| formula | system | method | nearest-neighbor distance averaged over all atoms [Å] | separation of the outermost nuclei along the surface normal [Å] | lattice parameter along the a axis [Å] | mean Ge-site bond distance (CN = 6) [Å] |
|---|---|---|---|---|---|---|
| GeSSe | sheet | PBE | 2.494 | 2.914 | 3.537 | 2.510 |